orthorhombic Rb2KCaCl5 (space group Immm, #71) / r2SCAN+rVV10 / d_NN(Ca–Cl) 2.58 angstrom / d_NN(Rb–Cl) 3.20 angstrom / d_NN(K–Cl) 3.72 angstrom
orthorhombic CoPd6Zn5 (space group Immm, #71) / r2SCAN / ρλ along the worst axis 19.0 ×10⁻¹⁶ Ω m² / charge-current spin polarization P_j 28 %
rhombohedral LiZn4P3 (space group R-3m, #166) / HSE06 / theoretical band gap E_g 1.14 eV
Tl3O(OH) (space group C2/m) / r2SCAN+rVV10 / energy separation between the two highest valence bands 0.38 eV
Ag3CuF8 (space group R-3m) / r2SCAN / elastic stiffness C11 131 GPa / elastic stiffness C12 82.2 GPa / elastic stiffness C13 69.8 GPa / elastic stiffness C33 189 GPa / elastic stiffness C44 19.8 GPa / elastic stiffness C14 6.9 GPa
orthorhombic Cs2TeOF4 (space group Cmcm, #63) / r2SCAN / r²SCAN bandgap excluding SOC 5.70 eV
monoclinic Na2RuO3 (space group C2/c, #15) / HSE06 / theoretical band gap E_g 2.14 eV
TiNbZn4 (space group Pmmm) / r2SCAN / plasma frequency 2.92 eV / v_F,rms 3.12 ×10⁵ m/s / electrical resistivity times electron MFP 18.8 ×10⁻¹⁶ Ω m² / lowest Drude plasma frequency 2.17 eV / ω_p,max 3.97 eV / ρλ product along the best axis 10.9 ×10⁻¹⁶ Ω m²
monoclinic Nb8V2W (space group C2/m, #12) / r2SCAN / theoretical fundamental gap including spin–orbit effects 0.00 eV
C13H12ClNO (space group P21) / HSE06 / theoretical smallest direct gap 2.86 eV / theoretical fundamental gap including spin–orbit effects 2.77 eV
monoclinic Ag6Se2S (space group C2/c, #15) / r2SCAN / rate of change of the band gap with pressure -156 meV/GPa / theoretical slope of E_g versus the natural logarithm of volume 3.39 eV / theoretical slope of the minimum direct gap vs. ln(V/V_0) 3.39 eV / hydrostatic bulk modulus 21.7 GPa
orthorhombic Fe3NiAs2 (space group Pmc2_1, #26) / r2SCAN / total magnetic moment per atom 0.00 μ_B/atom